Compound; Symmetry; Case; Theory; Remark; Result
Sc3CoPd2; P4/mmm; Fe substituting for Co, 1 in 4; r²SCAN; -; "N(E) within ~0.4 eV of EF 0.552 states/eV per atom; spin polarization ratio near the Fermi energy 2.72 %"
Cd2OSe; I-42d; -; sX-LDA; -; "theoretical width of the largest electronic gap close to EF 0.579 eV; theoretical E_gap (HOMO-LUMO) 0.579 eV"
U2O2Cl5; Cmmm; -; r²SCAN; doubtful; "N(E) within ~0.4 eV of EF 0.579 states/eV per atom; spin polarization ratio near the Fermi energy 99.74 %"
monoclinic K3LaF6; C2/m; -; HSE; -; "theoretical width of the largest electronic gap close to EF 7.923 eV; theoretical E_gap (HOMO-LUMO) 7.923 eV"
LaIr2GeP; P4/nmm; (100) surface, 8.3 Å film; HISS+SOC; doubtful: it includes the strain energy of another functional's geometry; γ_surf 1.26 J/m2
orthorhombic Ti4AlCNO; Imm2; -; GGA-PBEsol; -; E_f -1.59 eV atom⁻¹
orthorhombic ScPtIn2(001) surface; Cmcm; 7.6 Å film; r²SCAN; -; N(E) within ~0.2 eV of EF 0.603 states/eV per atom
orthorhombic Ni5Ag3; Cmmm; -; HSE; -; theoretical band gap 0.00 eV
tetragonal Zr2TaRh; P4/mmm; W substituting for Ta (W_Ta), 1 in 8; GGA-PBEsol; -; substitution energy E_sub 0.06 eV
tetragonal TiRu6Al5; I4/mmm; neutral antisite Al on the Ru sublattice (Al_Ru) (next to 6 Al and 2 Ti), 24-atom cell, from the pure elements; r²SCAN; -; E_form -0.06 eV
YPd4Au3; Pmma; Fe substituting for Pd (site 1 of 2), 1 in 16; GGA-PBEsol; -; substitution energy E_sub 1.41 eV
rhombohedral In5N3P2(11-20) surface; R3m; 3.7 Å film; r²SCAN; -; γ_surf 0.61 J/m2
orthorhombic Cs2AgNbSe4; Fddd; Ti substituting for Nb (Ti_Nb), 1 in 4; r2SCAN+D3(BJ)-ATM; -; maximum site-projected spin moment 0.111 Bohr magnetons
D03 Mg3Y; Fm-3m; neutral Mg vacancy (V_Mg) (next to 8 Mg), 32-atom cell; DFT-LDA; -; N(E) within ~0.4 eV of EF 0.549 states/eV per atom
monoclinic Sn2Ge3Se4Te(010) surface; Cm; 6.1 Å film; HSE; -; electron affinity 4.04 eV
tetragonal Ag9Zn2Ga; P4/mmm; neutral antisite Zn on the Ag sublattice (Zn_Ag) (site 4 of 4), 24-atom cell; DFT-LDA; -; N(E) within ~0.4 eV of EF 0.284 states/eV per atom
orthorhombic MnAu14Ge; Amm2; neutral Au vacancy (V_Au) (site 4 of 7), 32-atom cell; HSE; doubtful; M_tot per cell 8.77 Bohr magnetons
orthorhombic AgAlS2(100) surface; Pna21; 9.9 Å film; optB88-vdW; doubtful: it includes the strain energy of another functional's geometry; γ_surf 0.64 J/m2
tetragonal Ta2MoPd; P4/mmm; -; r2SCAN+rVV10; -; N(E) within ~0.4 eV of EF 0.767 states/eV per atom
orthorhombic Ca2MgSbBi(100) surface; Cmc21; 9.4 Å film; HSE; -; theoretical Eg (direct) 0.787 eV
rhombohedral Pb3SnS4(10-10) surface; R-3m; 3.6 Å film; HSE; -; "⟨dNN⟩ 2.608 Å; separation of the film's two opposite outermost atomic planes 3.723 Å; shortest interatomic contact 2.455 Å"
monoclinic Mg6InGa5(010) surface; C2/m; 12.9 Å film; r²SCAN; -; workfunction 3.83 eV
tetragonal Ba4RhO6; I4/mmm; -; HSE; doubtful: the run may have ended in a false, metastable or unconverged electronic or spin state; N(E) within ~0.4 eV of EF 0.287 states/eV per atom
triclinic Au7Sb3; P-1; neutral Au vacancy (V_Au) (site 1 of 4), 30-atom cell; MGGAC; -; N(E) within ~0.4 eV of EF 0.364 states/eV per atom